Calculated properties

Crystal  Symmetry  Case  Theory  Remark  Result
ZrSi2  Cmcm, No. 63  Nb at the Zr position  optB86b-vdW on r2SCAN geometries  not checked against measurements  solution energy (against bulk Nb and bulk Zr) 1.01 eV
silicon dangling bond back-bonded to three oxygen atoms near the interface of SiO2 with Si(110)  -  4.3 Å into the amorphous SiO2 from interface 2, total charge 0, reaction: Si-H + H2O → Si-OH + H2  r2SCAN+rVV10  one path at one site in one model; may include a change elsewhere in the stack; not checked against measurements  energy of the transition state relative to the neutral passivated site alone and H2O in the gas 1.01 eV; energy of the final state relative to the neutral passivated site alone and H2O in the gas -1.11 eV
CF adsorbed on bare anatase TiO2(101)  -  coverage 0.86 per nm², intact  r2SCAN+rVV10  a self-trapped state could be lower; the gap nearly closes, so it's sensitive to the cell and method; at best metastable, as a reacted form is lower in r2SCAN+rVV10; a bond of the surface opens  shortest bond from adsorbate C to surface Ti 2.31 Å; shortest bond from adsorbate C to surface O 1.23 Å; largest change in C-F bond length on adsorption 0.066 Å
CH3CH2I* dissociation to CH2CH2I* + H* on PF3/Mo(110) with 3.6 PF3 species/nm²  -  A = 1.12 nm²  optB88-vdW//rev-vdW-DF2  the same calculation in rev-vdW-DF2 missed its lab check on clean surfaces' barriers; the saddle is mainly another motion than the bond's breaking; further bonds break past the saddle  activation barrier from the adsorbed reactant 0.30 eV; reverse activation barrier from the separately adsorbed products 0.55 eV
ordered Hf0.5Zr0.5O2  Pc, No. 7  La–W defect pair (La(Zr)–W(Hf)), polar orthorhombic phase, Hf and Zr in alternate (001) planes, charge -3, spin 1, about C1 symmetry, nucleus: O with 2 Zr at 2.00 to 2.10 Å and 1 W at 2.07 Å, 2.07 Å from the atom with the most spin  DFT-HSE06  -  principal ¹⁷O hyperfine value (smallest in size) 1.76 MHz; principal ¹⁷O hyperfine value (middle in size) -4.43 MHz; principal ¹⁷O hyperfine value (largest in size) -8.50 MHz; core-polarization part of the isotropic ¹⁷O hyperfine coupling 2.25 MHz
Ge  -  Ga–In defect pair (Ga(Ge)–In(Ge)), net spin moment: 1 μB for charge -1, 0 μB for charge -2  HISS  the pair isn't bound at some charges; this method missed its lab check  transition level above valence band (-1/-2) 0.55 eV; transition level below conduction band (-1/-2) 0.51 eV
4H-SiC  P63mc  Si on C's site next to Si on C's site, 4H polytype, charge +1, Cs symmetry, local vibrational mode: the 3rd highest of 3, in a phonon gap  DFT-r2SCAN  its lab check passed, but had no case like this  harmonic wavenumber 652 cm-1; harmonic wavenumber (³⁰Si in place of ²⁸Si at the defect's Si) 648 cm-1; harmonic wavenumber (³⁰Si in place of ²⁸Si at a nearby Si) 646 cm-1
sapphire (Al2O3)  -  Mn at the Al position, defect charge +1, electron spin 3/2, point symmetry ~C3  PBEsol on HSE06 geometries  -  net spin on all the Al atoms 0.04 electrons; net spin on all the Mn atoms 2.70 electrons; net spin on all the O atoms 0.26 electrons
reaction in water in which H2O2 oxidizes the Si–H bond of Si(SiH3)3–H (a molecular model of silicon)  -  oxidation in a single elementary step, 1 molar etchant, 3 more waters included explicitly  PBE0-D3(BJ)/SMD//B3LYP-D4  this method missed its lab check  Gibbs energy of the reactant complex relative to the separated reactants (25 °C) 31.3 kJ/mol; Gibbs energy of the transition state relative to the separated reactants (Si-O forms, H-O forms, Si-H breaks and O-O breaks, 25 °C) 134.0 kJ/mol; Gibbs energy of the product complex relative to the separated reactants (25 °C) -377.7 kJ/mol
GaN  -  Ca–vacancy defect pair (Ca(Ga)–V(Ga)), net spin moment: 2 μB for charge +2, 1 μB for charge +1  DFT-HSE06  the same atoms are lower as another defect; such values missed their lab check  emission width at 0 K (electron capture at charge +2) 0.32 eV
boundary diffusion of Zn in hcp Ru along the (11-24)[1-100] symmetric tilt boundary  -  -  RPBE  the same calculation in r2SCAN missed its lab check  activation energy including any defect formation (along [1-100]) 2.81 eV; activation energy including any defect formation (along [22-4-3]) 2.51 eV; activation energy in the easiest direction minus the bulk's -1.89 eV; activation energy in the easiest direction minus the bulk's, plus the segregation energy -2.63 eV
the aqueous cleavage of the Si-N bond of SiF3-NHBH2 (a cluster model of SiBN) by water  -  3 further explicit waters, in pure water, associative path  ωB97M-V/SMD//B3LYP-D4  this method missed its lab check; the change with temperature is unreliable; ωB97M-V's Si-N barriers are far below those from measured etch rates  Gibbs energy barrier at 80 °C (largest rise from the reactants or any minimum reached first) 60.9 kJ/mol; log10 of the Eyring rate per bond in s⁻¹ (80 °C, in pure water) 3.9; Gibbs energy barrier at 160 °C (largest rise from the reactants or any minimum reached first) 74.0 kJ/mol; log10 of the Eyring rate per bond in s⁻¹ (160 °C, in pure water) 4.0
diffusion of subsurface Cl toward the Rh(110) surface  -  1.6 Cl nm⁻², emergence from the most stable subsurface site (2.15–4.3 Å deep) to the most stable surface site  RPBE on rescaled rev-vdW-DF2 geometries  not checked against measurements; metastable, as a structure with a displaced host atom lies over 1 eV lower; a lower route may have been missed  overall barrier (without zero-point energy) 0.23 eV
the gas-phase silylation Hf(N(CH3)2)3Cp + SiH4 → Hf(N(CH3)2)2(SiH3)Cp + HN(CH3)2  -  -  PW6B95-D3(BJ)//ωB97X-D3(BJ)  not checked against measurements  reaction enthalpy at 298 K 67.7 kJ/mol
rutile SnO2  -  F–Ga defect pair (F(O)–Ga(Sn)), charge +1, spin 1/2, about Cs symmetry, nucleus: Sn with 6 O at 2.05 to 2.09 Å, 4.86 Å from the atom with the most spin, mean of 2 alike  DD-PBE0 on HSE06 geometries  the isotropic part lacks core polarization  isotropic ¹¹⁹Sn hyperfine coupling a 11.9 MHz; axial ¹¹⁹Sn hyperfine coupling b (A∥ = a + 2b) -0.64 MHz
amorphous oxide of Ga and Zn in the atomic ratio 1:5  -  Zn atom (bonded to 5 O; 3.06 Å from the defect) at interstitial H (charge -1; as a hydroxyl; nearest metals Zn at 2.3 Å, Zn at 2.3 Å, Zn at 2.4 Å, Zn at 2.6 Å and Zn at 2.9 Å)  DFT-r2SCAN  not checked against measurements; a learned potential made the glass; it may ionize in a larger cell; metals trap two of the electrons, and in HSE06 such forms are almost never as stable as charge +1; includes a lasting rearrangement of the glass; without the cell's charged background, about 0.2 eV higher per unit of positive charge; with the core hole its sign may differ  initial-state Zn 1s binding-energy shift (relative to its element's mean in the defect-free film) -0.03 eV; initial-state Zn 1s binding-energy shift (relative to the same atom without the defect) 0.01 eV
Ir(111)-(2×2)-O (θ = 1/4, fcc sites)  -  C atom (bonded to 3 H and C) of intact adsorbed (1,5-cyclooctadiene)(ethylcyclopentadienyl)iridium, adsorbed at a surface density of 0.98 × 10¹⁴ per cm²  RPBE ΔSCF on r2SCAN+rVV10 geometries  its lab check passed, but had no case like this; the hole is probably overscreened in this small cell  core-level C 1s binding energy (from the Fermi level, calibrated to one measured line) 285.07 eV
zinc-blende ZnS  F-43m, No. 216  Ag–H defect pair (Ag(Zn)–H(i)), charge 0, C3v symmetry, local vibrational mode: the 2nd highest of 4, a bend or wag of H across its bond to S, 2-fold degenerate  DFT-r2SCAN  -  harmonic wavenumber 519 cm-1; harmonic wavenumber (64-site cell, one k-point) 522 cm-1; harmonic wavenumber (D in place of the defect's H) 386 cm-1
amorphous In-Ga-Zn oxide (In:Ga:Zn = 2:3:1)  -  O atom (bonded to 1 In and 2 Ga at 1.91 to 2.11 Å), defect-free, quenched sample 8  LAK on r2SCAN geometries  such values missed their lab check; a learned potential made the glass  quadrupole coupling C_Q of ¹⁷O 4.69 MHz
amorphous InGaZnO4 with 6.9 OH groups/nm²  -  N atom (in C6H17HfN2O; bonded to 2 C and Hf, and to Ga of the surface) of the adsorbed product of the step O-Hf(NEtMe)3* + H2O → O-Hf(NEtMe)2(OH)* + HNEtMe (earlier: Hf(NEtMe)4 binds at O-H and loses NEtMe as HNEtMe), adsorbed at a surface density of 0.86 × 10¹⁴ per cm²  r2SCAN on r2SCAN+rVV10 geometries  one small patch, and a learned potential made the glass; the surface is metastable, as it has a lower form; the product may have lower forms  Bader charge of N (ground state) -1.29 e; Bader charge of N (with the core hole, counting its charge) -1.21 e; adsorbate's gain of Bader electrons with the core hole (which overstates the charge transfer) 0.28
Ga-on-Al substitution close to the Al2O3/Al0.25Ga0.75N(0001) heterointerface  -  1.7 Å deep in a-Al2O3 on Ga-face Al0.25Ga0.75N (0001), interface 1, 5 O neighbours  TASK  one site in one model; a metastable level in HSE06; the same calculation in HSE06 missed its lab check  transition level above valence band of Al0.25Ga0.75N (-1/-2) 3.33 eV
zinc-blende InP  F-43m  Mg on In's site next to N on P's site, charge -1, C3v symmetry, local vibrational mode: the highest of 4, mainly a stretch of Mg-N  RPBE at r2SCAN's lattice  -  harmonic wavenumber (64-site cell, one k-point) 464 cm-1
amorphous mixed oxide of indium, gallium and zinc in the atomic proportions 1:3:2  -  O atom (bonded to 3 Ga; 3.51 Å from the defect) at an O vacancy (charge +2; the missing O was bonded to 1 In, 2 Ga and 1 Zn; nearest metals In at 2.0 Å, Ga at 2.3 Å, Zn at 2.4 Å, Ga at 2.4 Å and In at 2.7 Å)  DFT-r2SCAN  such values missed their lab check; a learned potential made the glass; includes a lasting rearrangement of the glass  quadrupole coupling C_Q of ¹⁷O 5.08 MHz; field-gradient asymmetry η 0.37
bare monoclinic-phase ZrO2 (-111) substrate  -  Cl atom (in Cl3Ge; bonded to Ge, and to Zr of the surface; one of 2 alike) of reacted GeCl4 (split into Cl3Ge (on O and Zr) and Cl (on Zr)), adsorbed at a surface density of 0.75 × 10¹⁴ per cm²  PBEsol ΔSCF on r2SCAN+rVV10 geometries  not checked against measurements; other products may be lower  core-level Cl 2p3/2 binding-energy shift (relative to Cl bonded to Ge in gaseous GeCl4) -1.17 eV
Ti(cyclo[CCHCHCHCHCH])(C6H6) adsorbed on Si/Ti-terminated Ti5Si3(0001)  -  -  rev-vdW-DF2  the program warned about an electronic state  longest C-C bond length within the adsorbate 1.55 Å
zinc-blende Si0.5Ge0.5  -  Co interstitial, an ordered alloy, charge +1, spin 1, about Td symmetry, nucleus: Si with 4 Ge at 2.40 to 2.44 Å and 1 Co at 2.45 Å, 2.45 Å from the atom with the most spin, mean of 4 alike  DD-PBE0 on HSE06 geometries  the isotropic part lacks core polarization  isotropic ²⁹Si hyperfine coupling a -4.49 MHz; axial ²⁹Si hyperfine coupling b (A∥ = a + 2b) 1.31 MHz
alpha-quartz GeO2  P3121, No. 152  vanadium at the Ge position  DFT-r2SCAN  -  distance from the V atom to its nearest neighbour, O (charge +1) 1.72 Å; displacement of the V atom from the lattice site (charge +1) 0.00 Å; distance from the V atom to its nearest neighbour, O (charge 0) 1.78 Å; displacement of the V atom from the lattice site (charge 0) 0.02 Å; distance from the V atom to its nearest neighbour, O (charge -1) 1.87 Å; displacement of the V atom from the lattice site (charge -1) 0.06 Å
amorphous phase of GeSe2  -  one HCl molecule, guest at the saddle point, in the migration bottleneck of one glass model, centred 1.99 Å from the nearest atom before gas insertion, tightest contact H to Se 2.02 Å  r2SCAN+rVV10  a learned potential made the glass; a lower path may be missing  Bader charge of the molecule -0.11 e; bond length in the molecule 1.335 Å; largest displacement of an atom of the glass 1.21 Å; strain energy of the glass 0.68 eV
[Hf(C6H10NO4)(OH)(H2O)2]⁰(aq)  -  distorted capped trigonal prismatic, singlet, ligand bound by 2 alcohol O, 1 amine N and 1 carboxyl O; ligand, in any protonation state: bicinate  ωB97M-V/SMD//B3LYP-D4 with no outer waters  -  HOMO energy -9.636 eV; LUMO energy (may be a diffuse state) 0.678 eV; continuum solvation energy -165.7 kJ/mol; dipole moment 10.82 D
hexagonal La2O3  P-3m1, No. 164  Ti at the La position, net spin moment: 0 μB for charge -1, 1 μB for charge -2  HISS  the spin is unsure; a lower electronic state was found; such barriers missed their lab check, and real ones can be far lower  classical capture barrier from the configuration-coordinate curves (electron capture at charge -1) 0.07 eV; Marcus capture barrier (electron capture at charge -1) 0.07 eV
monoclinic HfO2  P21/c, No. 14  Y–Zr defect pair (Y(Hf)–Zr(Hf)), charge 0, spin 1/2, about C1 symmetry, nucleus: Hf with 7 O at 2.04 to 2.21 Å, 2.14 Å from the atom with the most spin  DD-PBE0 on HSE06 geometries  -  net spin on the atom (in its Voronoi cell) -0.014 electrons
O interstitial near the SiO2/Si3N4 interface  -  d = 1.5 Å from interface 2 into a-Si3N4, bonding: 3 Si (q = +2), 2 Si (q = -2)  TASK  one site in one model; the defect moves or rebonds away from this site; its depth differs with its charge; the same calculation in HSE06 missed its lab check  effective correlation energy U (charge -1) 0.08 eV